Q: What does DFT-LDA give for a S-on-F substitution in cubic Rb2CaZnF6 (Fm-3m, no. 225) (1 in 24)?
A: The total magnetic moment per cell is 1 μB and the largest local spin magnetic moment μ_spin is 0.770 μB.

Task: estimate the r²SCAN result for hexagonal Sc3IrGa2Al3 (P-62m, no. 189).
Answer: unit-cell parameter a 6.655 Å, c-axis lattice parameter 4.121 Å, D_calc 5.752 g cm⁻³, mean NN distance 2.660 Å and minimum nearest-neighbour distance 2.592 Å

Task: estimate the GGA-PBEsol result for monoclinic Co4PtNi8 (C2/m, no. 12).
Answer: atomic volume 10.8 A^3/atom

Task: estimate the GGA-PBEsol result for a neutral La interstitial in Mg2La2Sb2N (I4/mmm) (35-atom cell, from the pure elements).
Answer: E_f 3.28 eV

Q: What does r2SCAN+D3(BJ) give for a free-standing 2D crystal of rhombohedral ZrTi3Te8 (R-3m, no. 166) (2 layers)?
A: The computed bandgap energy is 0.00 eV.

Q: What does GGA-PBEsol give for the (100) surface of Y2PdGe2 (P4/mbm) (6.8 Å film)?
A: The workfunction is 3.50 eV.

Q: What does r²SCAN give for trigonal RuCo2Ni (P3m1, no. 156)?
A: The average DOS within approximately ±0.4 eV of the Fermi level is 1.035 states/eV per atom, the spin polarisation of the electronic states near the Fermi level is -30.95 % and the largest local spin magnetic moment μ_spin is 1.975 μB.

Q: What does r2SCAN+D3(BJ) give for a neutral missing In atom (site 2 of 2) in orthorhombic In3AlAs4 (Amm2, no. 38) (32-atom cell, from the pure elements)?
A: The E_f is 3.80 eV.

Q: What does GGA-PBEsol give for a (11-20) slab of hexagonal Co (cobalt) (P6/mmm, no. 191) (9.7 Å film)?
A: The surface energy σ is 2.60 J/m2.
In the lab, Co (phase not stated) shows a mean surface energy of 2.282 J/m² (high temperature, printed temperature unit doubtful).

Task: estimate the HSE result for monoclinic Sr2Sn2Se3S (Cm, no. 8).
Answer: E_f -1.35 eV/atom

Q: What does HSE give for tetragonal Co3Ga (100) (I4/mmm, no. 139) (7.2 Å film)?
A: The workfunction is 4.19 eV.

Q: What does r²SCAN give for hexagonal Hf3Ru3Ge2Si (P-62m, no. 189)?
A: The E_f is -0.90 eV/atom.

Q: What does r²SCAN give for a neutral missing Ge atom in tetragonal Rb2GeCl4Br2 (I4/mmm, no. 139) (36-atom cell)?
A: The total magnetic moment per cell is 4 μB and the largest local spin magnetic moment μ_spin is 0.746 μB.

Task: estimate the SevenNet-l3i5 (machine-learned potential) result for Mg2MnPd3 (P-3m1) (remark: not the ground state).
Answer: VRH shear modulus G 14.80 GPa, aggregate Young's modulus Y (VRH) 42.43 GPa, C11 150.4 GPa, C12 90.18 GPa, C13 76.63 GPa and C33 166.6 GPa

Task: estimate the WC result for trigonal NaPdO6I (11-20) (P312, no. 149) (10.3 Å film).
Answer: ionization potential (IP) 6.25 eV

Q: What does MACE-MPA-0 (machine-learned potential) give for rhombohedral BaSr3O3 (R3m, no. 160)?
A: The VRH shear modulus G is 12.41 GPa, the aggregate Young's modulus Y (VRH) is 32.37 GPa, the maximum zone-centre vibrational frequency of the computational cell is 325.1 cm^-1, the ΔH_mix relative to Ba4O3 (P-43m) and Sr4O3 (P-43m) is 2.854 meV per atom, the Poisson's ratio ν_H in the Hill approximation is 0.304 and the polycrystalline longitudinal sound velocity is 3.467 km s⁻¹.